DFT results

optB88-vdW//rev-vdW-DF2 run on adsorbed HI splitting into H* and I* on the Al/Co-terminated CoAl (110) facet precovered with 3.3 I per nm², 0.91 nm² cell (remark: the same calculation in rev-vdW-DF2 missed its lab check on clean surfaces' barriers; the saddle is mainly another motion than the bond's breaking; the clean surface's value is doubtful) finished: ΔETS relative to the clean surface (gas-phase reference for both) = -0.17 eV
optB88-vdW//rev-vdW-DF2 run on elementary step Ru(dmbd)(CO)3* → Ru(CH3C(CH)C(CH2)CH3)(CO)3* + H* on CO-precovered Ru(10-15) (5.9 CO/nm²), 1.69 nm² cell, dmbd: 2,3-dimethylbutadiene (remark: the same calculation in rev-vdW-DF2 missed its lab check on clean surfaces' barriers; the clean surface was searched harder than the layer) finished: ΔETS relative to the clean surface (gas-phase reference for both) = 0.52 eV
optB88-vdW//rev-vdW-DF2 run on reaction Rh(acac)(cod)* → Rh(cyclo[CH2CH2CHCHCH2CHCHCH])(acac)* + H* on Rh(211) precovered with 4.5 Si per nm², 1.78 nm² cell, acac: acetylacetonate, cod: 1,5-cyclooctadiene (remark: the same calculation in rev-vdW-DF2 missed its lab check on clean surfaces' barriers; the clean surface was searched harder than the layer; it binds differently on the clean surface) finished: ΔETS relative to the clean surface (gas-phase reference for both) = 0.84 eV
RPBE//rev-vdW-DF2 run on Langmuir–Hinshelwood step MoCl4* + B* → MoCl3* + BCl* on the (321) surface of Mo precovered with 16.2 B per nm², 1.11 nm² cell (remark: the search may have missed a lower arrangement of the layer; only an estimate, as no saddle converged) finished: ΔETS relative to the clean surface (gas-phase reference for both) = 1.75 eV
RPBE//rev-vdW-DF2 run on reaction Ti(CH3CH(CH3)O)4* → Ti(CH3CH(CH3)O)3* + CH3CH(CH3)O* on Si-terminated C54-TiSi2(111) precovered with 2.8 CH3CH(CH3)O per nm², 1.82 nm² cell (remark: the surface itself rearranges; the search may have missed a lower arrangement of the layer; it binds differently on the clean surface) finished: ΔETS relative to the clean surface (gas-phase reference for both) = 2.45 eV
rev-vdW-DF2 run on reaction Si2Cl6* → 2 SiCl3* on Si-terminated PtSi(011) (axes b < a < c) precovered with 5.7 Cl per nm², 1.58 nm² cell (remark: this method missed its lab check on clean surfaces' barriers; the layer rearranges into a higher form than its reference, and a lower one may exist; a lower path, on which other bonds change too, may exist; the clean surface's value is doubtful; it binds differently on the clean surface) finished: ΔETS relative to the clean surface (gas-phase reference for both) = 3.41 eV
RPBE//rev-vdW-DF2 run on elementary step SiHCl3* → SiCl3* + H* on NbSi2(10-12) (Si termination) with CH3 pre-adsorbed at 7.8 per nm², 1.53 nm² cell (remark: the surface itself rearranges; the layer rearranges into a higher form than its reference, and a lower one may exist; may include a further rebuilding of the surface; the saddle is mainly another motion than the bond's breaking; the clean surface's value is doubtful) finished: ΔETS relative to the clean surface (gas-phase reference for both) = 1.51 eV
RPBE//rev-vdW-DF2 run on reaction SiH3CH3* → CH3* + SiH3* on Ru/Si-terminated CsCl-type RuSi(110) precovered with 13.4 O per nm², 0.97 nm² cell (remark: the layer has a lower arrangement that the search missed; the surface itself rearranges; counts from the reactant's rearranged layer; the top may be too high, as its layer is in a higher form than the reactant's; may include a further rebuilding of the surface; it binds differently on the clean surface) finished: ΔETS relative to the clean surface (gas-phase reference for both) = 4.23 eV
RPBE//rev-vdW-DF2 run on the reaction SiH3CH3* → SiH2CH3* + H* on Si-terminated MnP-type RhSi(011) (axes b < a < c) precovered with 12.6 Si per nm², 1.58 nm² cell (remark: the search may have missed a lower arrangement of the layer; it binds differently on the clean surface) finished: ΔETS relative to the clean surface (gas-phase reference for both) = 0.69 eV
RPBE//rev-vdW-DF2 run on reaction Ni(iPr-amd)2* → Ni(iPr-amd)* + iPr-amd* on Al/Ni-terminated NiAl(110) precovered with 21.9 Ni per nm², 1.64 nm² cell, iPr-amd: N,N'-diisopropylacetamidinate (remark: the barrier may be far too high, as the path may not begin at the reactant's lowest pose; the surface itself rearranges; may include the slab's own magnetism; the program warned about an electronic state; the clean surface was searched harder than the layer; it binds differently on the clean surface) finished: ΔETS relative to the clean surface (gas-phase reference for both) = -1.95 eV
rev-vdW-DF2 run on cleavage of Ni(CH2CHCH2)2* into Ni(CH2CHCH2)(CH2CHCH)* and H* on NiSi(111) with Ni/Si termination and 2.6 preadsorbed H per nm², 1.16 nm² cell (remark: this method missed its lab check on clean surfaces' barriers; the layer rearranges into a higher form than its reference, and a lower one may exist; it binds differently on the clean surface) finished: ΔETS relative to the clean surface (gas-phase reference for both) = 0.56 eV
r2SCAN+rVV10//rev-vdW-DF2 run on Si2Cl6* dissociation into SiCl2SiCl3* and Cl* on the Si-terminated (112) surface of tetragonal MoSi2 with 12.1 preadsorbed F atoms per nm², 1.24 nm² cell (remark: the same calculation in rev-vdW-DF2 missed its lab check on clean surfaces' barriers; the surface itself rearranges; the layer rearranges into a higher form than its reference, and a lower one may exist; may include a further rebuilding of the surface; the clean surface's value is doubtful; it binds differently on the clean surface) finished: ΔETS relative to the clean surface (gas-phase reference for both) = 4.36 eV
rev-vdW-DF2 run on Al(CH3)2Cl* dissociation to Al(CH3)Cl* and CH3* on Al–Ir-terminated IrAl(110) with an adlayer of 3.9 Al atoms nm⁻², 1.02 nm² cell (remark: this method missed its lab check on clean surfaces' barriers; the saddle is mainly another motion than the bond's breaking; the clean surface's value is doubtful; further bonds break past the saddle) finished: ΔETS relative to the clean surface (gas-phase reference for both) = 0.61 eV
optB88-vdW//rev-vdW-DF2 run on the reaction Co(CO)* → Co* + CO* on Si-terminated CoSi2(111) precovered with 2.7 Co per nm², 1.12 nm² cell (remark: the same calculation in rev-vdW-DF2 missed its lab check on clean surfaces' barriers; only an estimate, as no saddle converged) finished: ΔETS relative to the clean surface (gas-phase reference for both) = -0.18 eV
r2SCAN+rVV10//rev-vdW-DF2 run on the reaction SiH3Cl* → SiH2Cl* + H* on Si-terminated Mo3Si(110) precovered with 17.0 O per nm², 1.35 nm² cell (remark: the same calculation in rev-vdW-DF2 missed its lab check on clean surfaces' barriers; the layer has a lower arrangement that the search missed; the surface itself rearranges; counts from the reactant's rearranged layer; the top may be too high, as its layer is in a higher form than the reactant's; the search may have missed a lower arrangement of the layer; may include a further rebuilding of the surface; only an estimate, as no saddle converged; it binds differently on the clean surface) finished: ΔETS relative to the clean surface (gas-phase reference for both) = 5.76 eV
RPBE//rev-vdW-DF2 run on the reaction Rh(CH2CHCH2)(CO)2* → Rh(CH2CHCH2)(CO)* + CO* on Al/Rh-terminated RhAl(110) precovered with 15.8 Al per nm², 1.01 nm² cell (remark: the surface itself rearranges; it binds differently on the clean surface) finished: ΔETS relative to the clean surface (gas-phase reference for both) = 1.24 eV
RPBE//rev-vdW-DF2 run on surface reaction of adsorbed Si3H8 with adsorbed Cl, giving adsorbed SiH3SiH2SiH2 and HCl, on Si-terminated tetragonal WSi2(112) carrying 8.0 pre-adsorbed Cl per nm², 1.24 nm² cell (remark: the layer has a lower arrangement that the search missed; the barrier may be too high, as the path starts above the reactants' lowest state; the surface itself rearranges; the layer rearranges into a higher form than its reference, and a lower one may exist; may include a further rebuilding of the surface) finished: ΔETS relative to the clean surface (gas-phase reference for both) = 2.36 eV
optB88-vdW//rev-vdW-DF2 run on reaction AlCl3* → AlCl2* + Cl* on Al-terminated θ-CuAl2(001) precovered with 2.2 hfac per nm², 1.83 nm² cell, hfac: hexafluoroacetylacetonate (remark: the same calculation in rev-vdW-DF2 missed its lab check on clean surfaces' barriers; the surface itself rearranges; counts from the reactant's rearranged layer; the search may have missed a lower arrangement of the layer; the clean surface's cell may differ in width) finished: ΔETS relative to the clean surface (gas-phase reference for both) = 0.55 eV
rev-vdW-DF2 run on elementary step CH2C(CH2)N* → CH2CN* + CH2* over the Si termination of NiSi2(111) covered by an additional 15.6 Si atoms per nm², 1.15 nm² cell (remark: this method missed its lab check on clean surfaces' barriers; the surface itself rearranges; the barrier may be too low, as DFT didn't follow the whole path) finished: ΔETS relative to the clean surface (gas-phase reference for both) = 0.36 eV
r2SCAN+rVV10//rev-vdW-DF2 run on reaction Al(N(CH3)2)3* → Al(N(CH3)2)2* + N(CH3)2* on Al-terminated RuAl(100) precovered with 1.9 dmbd per nm², 1.61 nm² cell, dmbd: 2,3-dimethylbutadiene (remark: the same calculation in rev-vdW-DF2 missed its lab check on clean surfaces' barriers; the layer rearranges into a higher form than its reference, and a lower one may exist; it binds differently on the clean surface) finished: ΔETS relative to the clean surface (gas-phase reference for both) = 2.93 eV
optB88-vdW//rev-vdW-DF2 run on dissociation of adsorbed SiH2Cl2 into adsorbed SiH2Cl and Cl on the I-covered, Si-terminated TaSi2(10-12) surface (6.5 I nm⁻²), 1.53 nm² cell (remark: the same calculation in rev-vdW-DF2 missed its lab check on clean surfaces' barriers; the layer rearranges into a higher form than its reference, and a lower one may exist; the search may have missed a lower arrangement of the layer; it binds differently on the clean surface) finished: ΔETS relative to the clean surface (gas-phase reference for both) = 2.12 eV
RPBE//rev-vdW-DF2 run on SiH(CH3)3(ads) → Si(CH3)3(ads) + H(ads) on Ir(111) at a Si precoverage of 7.8 nm⁻², 1.03 nm² cell (remark: the clean surface's value is doubtful) finished: ΔETS relative to the clean surface (gas-phase reference for both) = 0.14 eV
RPBE//rev-vdW-DF2 run on decomposition of Si3H8* to SiH3SiH2SiH2* + H* over Co/Si-terminated CoSi(100) in the presence of coadsorbed CO (3.4 nm⁻²), 1.17 nm² cell (remark: the clean surface's value is doubtful; the top lies below the separated reactants or products) finished: ΔETS relative to the clean surface (gas-phase reference for both) = 0.94 eV
r2SCAN+rVV10//rev-vdW-DF2 run on reaction Sc(MeCp)3* → Sc(cyclo[C(CH2)CHCHCHCH])(MeCp)2* + H* on Al/Sc-terminated Al3Sc(111) precovered with 6.9 CH3 per nm², 2.03 nm² cell (remark: the same calculation in rev-vdW-DF2 missed its lab check on clean surfaces' barriers; the surface itself rearranges; the layer rearranges into a higher form than its reference, and a lower one may exist; it binds differently on the clean surface) finished: ΔETS relative to the clean surface (gas-phase reference for both) = 1.22 eV